Sc5Ga2As2 (Cmce) was studied in r2SCAN, where its volume per atom equals 20.0 Å³ per atom. Within r²SCAN+rVV10, Ba4Se3S (Pmmm, #47) is found to have a theoretical band gap Eg of 2.32 eV.